Calculated properties

Q: What does DFT (PBEsol) give for a neutral gallium vacancy (V_Ga) (site 1 of 4) in Ga4InP2Sb3 (space group R3m, No. 160) (30 atoms per supercell)?
A: The mean outward shift of the defect site's first shell of neighbours is -0.407 Å and the largest shift of a host atom is 0.414 Å.

Task: estimate the r²SCAN+rVV10+SOC result for a neutral strontium vacancy (V_Sr) (9-fold site) in AuSr6N (space group C2/m, No. 12) (32 atoms per supercell).
Answer: density of states within about 0.4 eV of the Fermi level 0.735 states/eV per atom

Task: estimate the DFT (PBEsol) result for a (100)-oriented surface of PoGa2Se4 (space group I4/m, No. 87) (11.3 Å thin film).
Answer: ionization potential 5.45 eV

Q: What does MACE-MPA-0 (machine-learned potential) give for SnZnPb2Se2Te2 (space group P-1, No. 2)?
A: The formation energy is -0.36 eV/atom.